Simulation summary

Ba$_{2}$GeO$_{2}$Te$_{2}$ (P2$_{1}$/m), (010) face, slab thickness = 12.8 Å
functional: PBEsol
surface energy: 0.26 J/m²

LaRu$_{2}$B$_{2}$ (Fddd), (010) face, slab thickness = 6.8 Å
functional: PBEsol
surface energy: 2.18 J/m²